DFT results

Q: What does HSE06 on r2SCAN geometries give for a Zn atom (bonded to 4 O; to 5 O without the defect; 2.10 Å from the defect) at an O vacancy (charge 0; the missing O was bonded to 1 In and 3 Zn; nearest metals In at 1.5 Å, Zn at 2.0 Å, Zn at 2.1 Å, Zn at 2.2 Å and Ga at 3.9 Å) in amorphous InGaZnO4 (remark: such values missed their lab check; a learned potential made the glass)?
A: The ⁶⁷Zn quadrupole coupling C_Q (eQV_zz/h) is -16.0 MHz.